First-principles data

| compound | system | theory | remark | thermochemical threshold energy at 0 K [eV] |
|---|---|---|---|---|
| gas-phase dissociative electron attachment e⁻ + AlH3(NEtMe2) → AlH2(NEtMe2) + H⁻ | - | B2GP-PLYP-D3(BJ)//ωB97X-D3(BJ) | not checked against measurements | 3.18 |
| dissociative attachment of a free electron to SnF(OH)3 (gas phase, products Sn(OH)3⁻ and F) | - | CCSD(T)//ωB97X-D3(BJ) | not checked against measurements | 1.88 |
| the gas-phase dissociative ionization e⁻ + VO(OMe) → VO⁺ + OCH3 + 2 e⁻ | - | ωB97M-V//ωB97X-D3(BJ) | not checked against measurements | 11.22 |
| gas-phase ion-pair formation e⁻ + SeCl(NEtMe) → Se(NEtMe)⁺ + Cl⁻ + e⁻ | - | PBE0-D3(BJ)//ωB97X-D3(BJ) | not checked against measurements | 6.70 |
| the gas-phase dissociative ionization e⁻ + GeCl3(OSiH3) → GeCl3⁺ + SiH3O + 2 e⁻ | - | r2SCAN-D4//ωB97X-D3(BJ) | not checked against measurements | 12.64 |
| the gas-phase dissociative electron attachment e⁻ + Sn(OMe)2 → Sn(OMe)⁻ + OCH3 | - | r2SCAN-D4//ωB97X-D3(BJ) | not checked against measurements | 2.30 |
| OAc⁻ formation from SiH3(OAc) by gas-phase DEA with loss of neutral SiH3 | - | B2GP-PLYP-D3(BJ)//ωB97X-D3(BJ) | not checked against measurements | 1.67 |
| dissociation of an isolated GeH3Cl molecule into GeH2Cl and H⁻ upon capture of a free electron | - | PBE0-D3(BJ)//ωB97X-D3(BJ) | not checked against measurements | 2.79 |
| gas-phase dissociative ionization e⁻ + Ta(NtBu)(NEt2)3 → Ta(NtBu)(NEt2)2⁺ (rearranged) + NEt2 + 2 e⁻ | - | B2GP-PLYP-D3(BJ)//ωB97X-D3(BJ) | not checked against measurements | 9.51 |
| the gas-phase ion-pair formation e⁻ + SiEtF2 → SiEtF⁺ + F⁻ + e⁻ | - | r2SCAN-D4//ωB97X-D3(BJ) | not checked against measurements | 10.44 |
| gas-phase dissociative electron attachment e⁻ + RuMe(CO)2 → Ru(CO)2 + CH3⁻ | - | PBE0-D3(BJ)//ωB97X-D3(BJ) | not checked against measurements | 2.31 |
| gas-phase dissociative electron attachment e⁻ + MoO2(NEtMe) → MoO2 + NEtMe⁻ | - | ωB97M-V//ωB97X-D3(BJ) | not checked against measurements | 3.26 |
| the gas-phase dissociative electron attachment e⁻ + TiF(NH2) → Ti(NH2)⁻ + F | - | r2SCAN-D4//ωB97X-D3(BJ) | not checked against measurements | 6.05 |
| process TaCl4(NC4H8)(g) + e⁻ → TaCl3(NC4H8)(g) + Cl⁺(g) + 2e⁻ | ligand: pyrrolidino | PBE0-D3(BJ)//ωB97X-D3(BJ) | not checked against measurements | 16.87 |
| the gas-phase dissociative ionization e⁻ + SnF2Br → SnF2⁺ + Br + 2 e⁻ | - | PBE0-D3(BJ)//ωB97X-D3(BJ) | not checked against measurements | 12.14 |
| gas-phase dissociative electron attachment e⁻ + BMe3 → BMe2 + CH3⁻ | - | CCSD(T)//ωB97X-D3(BJ) | not checked against measurements | 4.35 |
| NH2⁻ formation from Y(NH2)3 by gas-phase DEA with loss of neutral Y(NH2)2 | - | CCSD(T)//ωB97X-D3(BJ) | not checked against measurements | 3.46 |
| gas-phase ion-pair formation e⁻ + Ge(NMe2)3 → Ge(NMe2)2⁺ + NMe2⁻ + e⁻ | - | PBE0-D3(BJ)//ωB97X-D3(BJ) | not checked against measurements | 7.86 |
| gas-phase dissociative electron attachment e⁻ + SnHEt3 → SnHEt2⁻ + C2H5 | - | r2SCAN-D4//ωB97X-D3(BJ) | not checked against measurements | 0.82 |
| process AlH(NH2)(g) + e⁻ → Al(NH2)(g) + H⁺(g) + 2e⁻ | - | CCSD(T)//ωB97X-D3(BJ) | not checked against measurements | 15.34 |
| the gas-phase dissociative electron attachment e⁻ + Si(NEt2)(OMe)3 → Si(NEt2)(OMe)2 + OCH3⁻ | - | ωB97M-V//ωB97X-D3(BJ) | not checked against measurements | 3.84 |
| gas-phase ion-pair formation e⁻ + SiCpCl3 → SiCpCl2⁺ + Cl⁻ + e⁻ | - | PBE0-D3(BJ)//ωB97X-D3(BJ) | not checked against measurements | 7.56 |
| the gas-phase dissociative ionization e⁻ + CoH(CO) → Co(CO)⁺ + H + 2 e⁻ | - | PBE0-D3(BJ)//ωB97X-D3(BJ) | not checked against measurements | 9.78 |
| gas-phase dissociative electron attachment e⁻ + TeMeCl → TeMe⁻ + Cl | - | CCSD(T)//ωB97X-D3(BJ) | not checked against measurements | 0.92 |
| the gas-phase dissociative electron attachment e⁻ + Mn(MeCp)(CO)2 → Mn(CO)2 + MeCp⁻ | - | PBE0-D3(BJ)//ωB97X-D3(BJ) | not checked against measurements; a ground state's spin is unsure | 1.76 |
| gas-phase dissociative ionization e⁻ + Ni(EtCp)F → NiF⁺ + EtCp + 2 e⁻ | - | r2SCAN-D4//ωB97X-D3(BJ) | not checked against measurements | 13.01 |
| the gas-phase dissociative electron attachment e⁻ + InCl3(NH3) → InCl3⁻ + NH3 | - | PBE0-D3(BJ)//ωB97X-D3(BJ) | not checked against measurements | -1.22 |
| gas-phase EI fragmentation pathway LaCl2(SH) + e⁻ → [LaCl2]⁺ + SH + 2e⁻ | - | CCSD(T)//ωB97X-D3(BJ) | not checked against measurements | 9.90 |
| gas-phase dissociative ionization e⁻ + GeCl2(NEt2) → GeCl(NEt2) + Cl⁺ + 2 e⁻ | - | B2GP-PLYP-D3(BJ)//ωB97X-D3(BJ) | not checked against measurements | 14.84 |
| gas-phase dissociative ionization e⁻ + GaCl(OiPr) → Ga(OiPr) + Cl⁺ + 2 e⁻ | - | ωB97M-V//ωB97X-D3(BJ) | not checked against measurements | 15.09 |
| gas-phase ion-pair formation e⁻ + Cu(NEtMe) → Cu⁻ + NEtMe⁺ (rearranged) + e⁻ | - | ωB97M-V//ωB97X-D3(BJ) | not checked against measurements | 6.00 |
| gas-phase dissociative ionization e⁻ + ZnMeEt → ZnMe + C2H5⁺ + 2 e⁻ | - | r2SCAN-D4//ωB97X-D3(BJ) | not checked against measurements | 10.93 |